Calculated properties

Compound	Space group	Theory	Remark	Formation energy from the elements [eV/atom]
TaRuCoZn	F-43m	PET-OMat-S (machine-learned potential)	-	-0.3
hexagonal Nb2YB6	P6/mmm, No. 191	optB88-vdW	doubtful: it includes the strain energy of another functional's geometry	-0.7